HISS run on LaFeSi3 [I4mm], (100) surface, 4.1 Å film finished: work function = 3.7 eV
PET-OMAD-S (machine-learned potential) run on Ag-Al compound AgAl5 [P-3m1] finished: C44 = 37.20 GPa, Voigt-Reuss-Hill Poisson ratio ν_VRH = 0.315, longitudinal wave speed cL in a polycrystal = 5.709 km/s, polycrystalline transverse sound velocity = 2.966 km/s, Debye temperature from elastic constants = 390.7 K
r²SCAN run on tungsten molybdenum chromium carbide WMoCrC3 [P3m1], neutral tungsten-on-molybdenum antisite, supercell of 24 atoms (remark: doubtful: the average over energy may be far from the value at the Fermi level itself, and can even change the other way) finished: N(E) within ~0.4 eV of EF = 0.232 states/eV per atom
r²SCAN run on Rh-Pt compound Rh3Pt7 [C2/m], (100) face, 13.7 Å thin film finished: work function = 4.9 eV
r²SCAN run on Cs2GeI4 [I4/mmm], (100) face, 14.5 Å thin film finished: electron affinity = 3.7 eV
WC run on Sr-Zn compound SrZn [Pnma] finished: N(E) within ~0.2 eV of EF = 0.866 states/eV per atom
HSE06 run on AgAu2Ca2In3Y [Amm2], (010) face, 13.5 Å thin film finished: work function = 3.2 eV
HSE06 run on Hf-Ti-Mn-Rh compound HfTiMnRh, film, in (110) orientation,, ≈9 Å thick, Mn → Re substitution at the outermost Mn sites finished: N(E) within ~0.2 eV of EF = 0.410 states/eV per atom
rVV10 run on Ga2In2SSe3 [P1], neutral gallium vacancy defect (site 3 of 4), 32 atoms per supercell, pure elements as reference (remark: doubtful) finished: energy of formation = 2.0 eV
TM run on hafnium palladium telluride HfPd2Te6 [P-3m1], palladium-site tin, 1/8 substitution finished: N(E) within ~0.4 eV of EF = 0.436 states/eV per atom
LDA run on CIn2La6O [Fm-3m], indium-site scandium, 1/8 substitution finished: N(E) within ~0.4 eV of EF = 0.707 states/eV per atom
HSE06 run on A15 elemental chromium, substitutional ruthenium impurity (12-fold site), 1/32 substitution finished: energy of substitution = -0.2 eV
r²SCAN run on Ca-Ga compound Ca5Ga3 [Fmmm], calcium-site strontium (4-fold site), 1/20 substitution finished: lattice constant a = 11.23 angstrom, cell length b = 11.23 angstrom, c-axis length = 14.90 angstrom, average nearest-neighbor distance at the 4-coordinate dopant site = 3.273 angstrom, relative change in volume per atom = 0.807 %
AM05 run on Ca-Ti-Ir-Ga compound CaTiIrGa [F-43m] (remark: doubtful) finished: electron effective mass m* = 0.98 m_0
HSE12s run on Mo (molybdenum), substitutional palladium impurity, 1/32 substitution (remark: doubtful) finished: N(E) within ~0.4 eV of EF = 0.514 states/eV per atom
HSE06 run on Sc-Zr-Ga compound Sc3ZrGa12 [P4/mmm], neutral gallium vacancy defect (site 2 of 5), supercell of 32 atoms (remark: doubtful) finished: N(E) within ~0.4 eV of EF = 0.289 states/eV per atom
DD-RSH-CAM run on Y2Sc3InN6 [Pmmm] finished: calculated max. energy gap near EF = 1.605 eV, calculated highest occupied to lowest unoccupied eigenvalue gap = 1.605 eV
PBEsol run on Ag2BaSSiTe3 [P1] finished: lattice constant a = 6.323 angstrom, cell length b = 6.699 angstrom, c-axis length = 6.854 angstrom
mBEEF run on Rh-Pt-Sn compound RhPt2Sn4 [R-3m] finished: N(E) within ~0.2 eV of EF = 0.337 states/eV per atom
HSE06 run on Ga3AlP2Sb2 [P3m1], neutral Sb vacancy (next to 3 Al and 1 Ga), 32-atom cell finished: N(E) within ~0.4 eV of EF = 0.091 states/eV per atom
BEEF-vdW run on O4STe [Ima2] finished: electron effective mass m* = 0.73 m_0
r²SCAN run on Fe3Co3Ni [R3m], (11-20) surface, 3.7 Å film finished: N(E) within ~0.2 eV of EF = 0.666 states/eV per atom, spin polarization near the Fermi level = -55.08 %, largest atomic spin magnetic moment = 3.183 Bohr magnetons
SevenNet-l3i5 (machine-learned potential) run on potassium sodium iridium hydride K2NaIrH6 [Fm-3m] (remark: without LO-TO splitting) finished: ω_max(Γ) = 2083 cm^-1
HSE06 run on Cd5S3Se2 [Immm] finished: calculated energy band gap = 0.7 eV